Computed values

amorphous phase of InGaZnO<sub>4</sub> (3 K/ps quench), In atom (bonded to 5 O; 2.57 Å from the defect) at an O vacancy holding two H (charge +2; as one H on metal and a hydroxyl; the missing O was bonded to 3 In and 1 Zn; nearest metals In at 2.1 Å, In at 2.1 Å, In at 2.6 Å, Zn at 2.7 Å and Ga at 3.2 Å); LAK on r²SCAN geometries (remark: such values missed their lab check, which had only other elements; a learned potential made the glass); ¹¹⁵In nuclear quadrupole coupling constant (C_Q): 196 MHz